First-principles data

In0.9375Ga0.0625As/In0.6875Al0.3125As on In0.75Al0.25As(001) | HSE06 + spin-orbit coupling | electron barrier from the first layer into the second: 0.415 eV | hole barrier from the first layer into the second: 0.191 eV | calculated first layer's gap: 0.333 eV | calculated second layer's gap: 0.938 eV
Pd on InGaP2(001) | r²SCAN | interface energy: -2.15 J/m²
Nb3Au(110) deposited on LaSb5O12(10-14) | r2SCAN+rVV10 | shortest distance across: 1.88 Å
HfSSe on Mo0.5W0.5Se2 | r2SCAN+rVV10 | binding energy: 15.7 meV/Å² | spacing: 3.53 Å | interface dipole: 0.0575 eV
F-43m TaRuSb(110) on F-43m ZnS(110) | r2SCAN+rVV10 | work of separation: 1.49 J/m² | shortest distance across: 2.43 Å | interface dipole: -0.840 eV
Im-3m Nb(110) on Pnma Zr3N4(101) | r2SCAN+rVV10 with HSE06 band edges (remark: this method failed a lab check: a barrier's change between two metals on one substrate) | electron barrier: -0.0617 eV | hole barrier: 2.02 eV
ZnP2(001) deposited on InP(100) | r2SCAN+rVV10 | shortest distance across: 2.20 Å
InGaZnO4(11-20)/ZnSb2O6(101) interface | r2SCAN+rVV10 with HSE06 band edges | valence offset (film less substrate): 1.01 eV | conduction offset (film less substrate): 1.19 eV
I-42d CdSnAs2(110) on F-43m SiC(110) | r2SCAN+rVV10 | work of separation: 1.58 J/m² | shortest distance across: 2.24 Å | interface dipole: -0.375 eV
interface of CdS with HgCdS (Hg content 18.75%), pseudomorphic on InP(001) | HSE06 + spin-orbit coupling | electron barrier from the first layer into the second: -0.242 eV | hole barrier from the first layer into the second: -0.123 eV | calculated first layer's gap: 2.09 eV | calculated second layer's gap: 1.73 eV
film of TiB2(0001) on BaSi2O5(100) | r2SCAN+rVV10 with HSE06 band edges (remark: this method failed a lab check: a barrier's change between two metals on one substrate) | electron barrier: 5.59 eV | hole barrier: 1.09 eV
I41/amd Sn(101) on P63/mmc Zn(0001) | r2SCAN+rVV10 | work of separation: 0.898 J/m² | shortest distance across: 2.83 Å | contact potential: -0.108 eV
Ti(10-10) deposited on TaTe4(100) | r2SCAN+rVV10 | work of separation: 2.56 J/m² | shortest distance across: 2.56 Å | contact potential: -0.893 eV
interface of InAlP (In content 56.25%) with Ge, pseudomorphic on Ge(110) | HSE06 + spin-orbit coupling | hole barrier from the first layer into the second: -1.25 eV | calculated first layer's gap: 2.10 eV | calculated second layer's gap: 0.716 eV
PtSeTe/PtTe2 heterobilayer | HSE06 with r2SCAN's spin-orbit shift | calculated lower sheet's gap: 0.646 eV | calculated upper sheet's gap: 1.13 eV
SnSe(010) [Cmcm]/XeF2(101) interface | r2SCAN+rVV10 with HSE06 band edges | valence offset (film less substrate): 1.40 eV | conduction offset (film less substrate): -1.99 eV